Calculated properties

[r2SCAN+rVV10 shifted to the HSE06 gap] rhombohedral Tl4Sm3DyS8 (space group R-3m, no. 166): ordinary refractive index at 589 nm = 2.75, index of refraction along c at a wavelength of 589 nm = 2.82
[r2SCAN+U shifted to the HSE06 gap] monoclinic LiLa2WO6 (space group P21/c, no. 14): refractive index for 589 nm light polarised parallel to the b-axis = 2.33, refractive index n at 6° from [100] (λ = 589 nm) = 2.40, principal refractive index at 589 nm (axis nearly normal to the ab plane) = 2.54